Computed values

crystal & symmetry & case & functional & remark & result \\
\hline
monoclinic FePtMn$_3$Ni$_3$ & Pm, monoclinic & - & PBEsol & doubtful: the cells may differ in a second way, such as a distortion that only some of them made, so their differences needn't come from the stated change & density of states within about 0.4 eV of the Fermi level 1.213 states/eV per atom; spin polarisation near the Fermi level 14.30 %; largest spin moment on one atom 2.984 μB \\
trigonal ZrTi$_3$Zn$_8$ & P3m1, trigonal & - & PBEsol & - & density of states within about 0.4 eV of the Fermi level 0.716 states/eV per atom; spin polarisation near the Fermi level -12.29 %; largest spin moment on one atom 1.095 μB \\
rhombohedral WRu$_3$Ge$_4$ & R3, rhombohedral & neutral W vacancy (VW), supercell of 32 atoms & optB88-vdW & - & density of states within about 0.4 eV of the Fermi level 0.567 states/eV per atom \\
ScMn4Al8 & I4/mmm & neutral Al-on-Mn antisite, 26-atom cell & BLYP & - & density of states within about 0.4 eV of the Fermi level 0.601 states/eV per atom \\
tetragonal MgAgZn$_2$ & I$\bar{4}$m2, tetragonal & - & r2SCAN+SOC & - & density of states within about 0.4 eV of the Fermi level 0.233 states/eV per atom \\
cubic HfNbMn$_2$ & Fm$\bar{3}$m, cubic & - & BEEF-vdW & - & density of states within about 0.4 eV of the Fermi level 0.850 states/eV per atom; spin polarisation near the Fermi level -25.27 %; largest spin moment on one atom 0.385 μB \\
orthorhombic PtCo$_3$ & Fmmm, orthorhombic & - & r2SCAN & - & density of states within about 0.4 eV of the Fermi level 0.856 states/eV per atom; spin polarisation near the Fermi level -71.59 %; shear modulus (Hill average) 79.38 GPa; Young's modulus (Hill average) 210.9 GPa; largest spin moment on one atom 2.083 μB; Poisson's ratio (Hill average) 0.329 \\
cubic TaPdCu$_4$ & F$\bar{4}$3m, cubic & neutral Pd vacancy (VPd), supercell of 24 atoms & HSE06 & - & density of states within about 0.4 eV of the Fermi level 0.380 states/eV per atom \\
trigonal Mg$_3$Y$_3$PtPd$_2$ & P31m, trigonal & Zn atom occupying a Mg lattice site (ZnMg), 1 out of 9 & r2SCAN+SOC & - & density of states within about 0.4 eV of the Fermi level 0.671 states/eV per atom \\
cubic Laves phase TiCo$_2$ & - & Nb atom occupying a Ti lattice site (NbTi), 1 out of 8 & r2SCAN & - & density of states within about 0.4 eV of the Fermi level 1.332 states/eV per atom \\
triclinic Hf$_2$Zr$_2$N$_3$ & P$\bar{1}$, triclinic & neutral N vacancy (VN) (next to 2 Hf and 4 Zr), supercell of 28 atoms & HSE06 & - & density of states within about 0.4 eV of the Fermi level 0.317 states/eV per atom \\
tetragonal La$_2$Au$_4$CuGa$_3$ & P$\bar{4}$m2, tetragonal & - & r2SCAN & - & density of states within about 0.4 eV of the Fermi level 0.518 states/eV per atom \\
cubic Ta$_3$Pd & Pm$\bar{3}$n, cubic & - & optB88-vdW & - & density of states within about 0.4 eV of the Fermi level 1.017 states/eV per atom \\
orthorhombic ZrCoZn$_4$ & Pmma, orthorhombic & Cu atom occupying a Co lattice site (CuCo), Cu doping level: 25% & r2SCAN & - & density of states within about 0.4 eV of the Fermi level 0.450 states/eV per atom \\
orthorhombic TiRuSi & Pnma, orthorhombic & - & PBEsol & - & density of states within about 0.4 eV of the Fermi level 0.594 states/eV per atom \\
tetragonal AuZn$_4$Ga & P4/mmm, tetragonal & Si atom occupying a Ga lattice site (SiGa), 1 out of 4 & PBEsol & - & density of states within about 0.4 eV of the Fermi level 0.244 states/eV per atom \\